At the HSE level, an O vacancy with added F near the interface of SiO2 on the polar faces of GaN (1.2 Å into the amorphous SiO2 from interface 1, the Ga face, (0001), of GaN against SiO2) (remark: one site in one model; includes a wider rearrangement of the stack; this method missed its lab check) shows an E(+1/-1) − E_V, with E_V of GaN of 3.00 eV.

According to TASK, interstitial H near the interface of Si3N4 on the polar faces of GaN (3.7 Å into the GaN from interface 1, the Ga face, (0001), of GaN against Si3N4, bonded to 1 N at charge +1, bonded to 2 Ga at charge -1) (remark: one site in one model; a metastable level in HSE06; the H stays a proton, with its electrons on the stack's own atoms; its depth differs with its charge; the same calculation in HSE06 missed its lab check) has an E(0/-1) − E_V, with E_V of GaN of 1.82 eV.